DFT results

1. NbW3Se8 (Imm2, no. 44), -1.5% [001] uniaxial strain: PBE+D3(BJ) mean atomic volume 19.9 Å^3/atom
2. TiNiCu2Al8 (P422), -2.4% biaxial strain in the (110) plane: DFT (PBEsol) mean atomic volume 14.8 Å^3/atom